When the B2 MnRh (110) surface (4.2-Å-thick slab) is calculated with LDA, the surface formation energy is 2.41 J/m².
We ran PET-OMat-S+D3(BJ) (machine-learned potential) on the (0001) face of B6As (boron subarsenide) in R-3m (7.9-Å-thick slab) and found that its surface formation energy is 3.33 J/m².
We ran PBEsol on the face-centered cubic titanium (110) surface (8.6-Å-thick slab) and found that its surface formation energy is 2.07 J/m². In experiments on Ti (phase not stated), the mean surface energy is 1.69 J/m² (at melting point).
We ran PBEsol on the (11-20) surface of BaSrF2I2 in R-3m (8.5 Å film) and found that its surface formation energy is 0.07 J/m².
We ran PBE on the Fe4Ni (100) surface in C2/m (11.6-Å-thick slab) and found that its surface formation energy is 2.65 J/m².
When the NaNbSe2 (11-20) surface in P6_3/mmc (8.8-Å-thick slab) is calculated with PBEsol, the surface formation energy is 1.13 J/m².
We ran RPBE on the D019 NbCo3 (0001) surface (4.1-Å-thick slab) (remark: doubtful: it includes the strain energy of another functional's geometry) and found that its surface formation energy is 2.35 J/m².
When the RuFe2Ni (110) surface in P4/mmm (8.4-Å-thick slab) is calculated with MACE-MPA-0 (machine-learned potential) (remark: doubtful: the cells may differ in a second way, such as a distortion that only some of them made, so their differences needn't come from the stated change), the surface formation energy is 2.00 J/m².
When the (100) surface of FeVSi2 in P21 (4.6 Å film) is calculated with PET-OMat-S (machine-learned potential), the surface formation energy is 1.84 J/m².
We ran PET-MAD-S 1.6+D3(BJ) (machine-learned potential) on the monoclinic aluminium niobate (100) surface in C2/m (5.8-Å-thick slab) and found that its surface formation energy is 0.90 J/m².
When the β-molybdenum disilicide (0001) surface in P6_222 (4.4-Å-thick slab) is calculated with PET-OMAD-S (machine-learned potential), the surface formation energy is 2.10 J/m².
When the (110) surface of NiO in Fm-3m (7.2 Å film) is calculated with rigid-ion Morse (force field), the surface formation energy is 2.07 J/m².
When the IrGa3 (100) surface in P4_2/mnm (6.5-Å-thick slab) is calculated with PBEsol, the surface formation energy is 1.63 J/m².
We ran EAM (force field) on the fcc copper (001) surface (7.1-Å-thick slab) and found that its surface formation energy is 1.31 J/m². Measurements on Cu (Fm-3m) find a mean surface energy of 1.72 J/m² (solid at melting point).
When the NaInSe2 (11-20) surface in R-3m (4.0-Å-thick slab) is calculated with MACE-MPA-0 (machine-learned potential), the surface formation energy is 0.20 J/m².
We ran PBE on the rock-salt scandium mononitride (001) surface (15.7-Å-thick slab) (remark: doubtful: it includes the strain energy of another functional's geometry) and found that its surface formation energy is 1.21 J/m².